Within HSE06-D3(BJ)//r²SCAN+rVV10, the reaction O-H* + SiMe3(OMe) → O-SiMe3* + MeOH (first ligand exchange) on silanol-terminated SiO₂(101) in the α-cristobalite structure, αOH = 4.9 OH/nm² (single silanols only) (A = 1.63 nm² per surface cell) (remark: r2SCAN+rVV10 missed its lab check on barriers) is found to have an activation energy from the adsorbed state of 1.38 eV, a relative energy of the transition state (zero = separated reactants) of 0.49 eV and a reverse activation energy from the adsorbed products of 1.83 eV.
The etch step (*Si)2(*SiCl)GeCl + HCl(g) → (*Si)2GeCl2 + *SiHCl (HCl breaking the Ge-Si dimer bond; Ge in place of the reacting Si atom) on Si(100)-(2×1), with one Cl on each dimer atom (1.18 nm² cell) was studied in r²SCAN+rVV10 (remark: this method missed its lab check on barriers; a lower path may exist), where its activation energy from the adsorbed state equals 1.96 eV, its apparent activation barrier relative to the separated reactants equals 1.78 eV and its activation energy of the reverse reaction equals 1.50 eV.
The reaction GeH2(g) + Cl* → GeH2Cl* (insertion in a surface bond) at a surface Ge atom next to Si on Cl-covered Si(001)-2×1 (2.36 nm² cell) was studied in ωB97M-V//r²SCAN+rVV10 (remark: not checked against measurements; a barrierless path may exist), where its activation energy from the adsorbed state equals 0.18 eV, its relative energy of the transition state (zero = separated reactants) equals -0.30 eV, its activation energy of the reverse reaction equals 1.77 eV and its overall energy barrier (largest rise from any state to a later one) equals 0.18 eV.
The etch step *WO2 + *F → WO2F(g) (the W is an adatom, and takes F from the terrace) on W(110) with 0.9 F per nm² on its terrace (1.13 nm² cell) was studied in RPBE//r²SCAN+rVV10 (remark: not checked against measurements; a higher saddle may lie on the way), where its activation energy equals 0.96 eV and its reverse activation energy from the adsorbed products equals 1.16 eV.
The reaction SiCl2(g) + H* → SiHCl2* (insertion in a surface bond) at a surface C atom on 4H-SiC(0001̄) covered with H (A = 0.98 nm² per surface cell) was studied in r²SCAN+rVV10 (remark: not checked against measurements), where its activation energy from the adsorbed state equals 1.69 eV, its relative energy of the transition state (zero = separated reactants) equals 1.34 eV, its activation energy of the reverse reaction equals 3.41 eV and its overall energy barrier (largest rise from any state to a later one) equals 1.69 eV.
The reaction HfCpCl3 → Hf(C5H5)Cl2* + Cl* (HfCpCl3 = trichloro(cyclopentadienyl)hafnium) on amorphous HfO₂ surface bearing 6.7 OH groups per nm² (A = 1.19 nm² per cell) was studied in rev-vdW-DF2//r²SCAN+rVV10 (remark: r2SCAN+rVV10 missed its lab check on barriers; one patch of a glass that a learned potential made), where its activation barrier from the adsorbed state equals 0.69 eV and its ΔETS (vs. separated reactants) equals -1.26 eV.
Within optB88-vdW//r²SCAN+rVV10, the reaction RuO2(μ-O)2* + H2 → RuHO(OH)(μ-O)2* on amorphous Si3N4 with 4.3 NH2 and 4.3 NH per nm², carrying the product of RuO4 → RuO4* (with new covalent bonds) (1.16 nm² cell) (remark: not checked against measurements; a spin crossing wasn't calculated; its edge-sharing tetrahedra may be unusually reactive; its electronic state is in doubt; one patch of a glass that a learned potential made; the precursor's own reaction is doubtful; the slab has a lower form) is found to have an activation barrier from the adsorbed state of 1.10 eV and a ΔETS (vs. separated reactants) of 0.99 eV.
Within r²SCAN+rVV10, the reaction O-H* + WOCl4 → O-WOCl3* + HCl on amorphous Al₂O₃ surface bearing 7.2 OH groups per nm² (A = 1.11 nm² per cell) (remark: this method missed its lab check on barriers; a higher saddle may lie on the way; includes a surface proton's move; one patch of a glass that a learned potential made; other bonds change too; the slab has a lower form) is found to have an activation barrier from the adsorbed state of 0.41 eV.
Within r²SCAN+rVV10, the etch step *AlF + *N + HF(g) + H2O(g) → *AlF-F + *N-H + H2O(g) (HF splitting its H-F bond over AlF and N, with H2O as the proton's relay) on AlN(0001), with three F for every four top Al atoms (at a site with one N that starts bonded to Al at 1.91, Al at 1.93, Al at 1.94 and Al at 1.95 Å, 1.00 nm² cell) (remark: not checked against measurements; a higher saddle may lie on the way; a lower path may exist; other bonds change too; the polar slab has an unscreened field; the saddle covers only a later part of the step) is found to have an activation energy from the adsorbed state of 2.65 eV and a transition state energy ETS referenced to the free reactants of -1.34 eV.